Within r2SCAN meta-GGA, ordered In0.5Al0.25Ga0.25P0.75As0.25 in Cm ((010) biaxial strain, ε = +0.5%) is found to have a longest Al bond length in the first coordination shell of 2.465 Å and an ε_⊥ (normal to the (010) plane) of -0.307 %.